When Mg6Se4TeS in Cm, monoclinic is calculated with HSE06 hybrid DFT (remark: doubtful: it includes the strain energy of another functional's geometry), the mixing enthalpy with respect to P3m1 Mg3Se2Te and P3m1 Mg3Se2S is 2.684 meV/atom.